DFT results

rhombohedral GdBiTe$_{3}$ (R3m) / r2SCAN+rVV10 / net spin moment 0.0 μB/atom
orthorhombic Cr$_{3}$MnZnB$_{5}$ (Cmcm) / r2SCAN / net spin moment 0.2 μB/atom
monoclinic Li$_{2}$Cu$_{2}$TeO$_{6}$ (C2/m) / r2SCAN / net spin moment 0.0 μB/atom
orthorhombic BeMnF$_{4}$ (Cmm2) / r2SCAN+U+rVV10 / net spin moment 0.0 μB/atom
TlZrS2 (P63/mmc) / r2SCAN / net spin moment 0.0 μB/atom
hexagonal HfN (P6$_{3}$/mmc) / r2SCAN / net spin moment 0.0 μB/atom
H3P2O2Cl3 (Cm) / r2SCAN+D4 / net spin moment 0.0 μB/atom
orthorhombic Li$_{2}$TiO$_{3}$ (Immm) / r2SCAN / net spin moment 0.0 μB/atom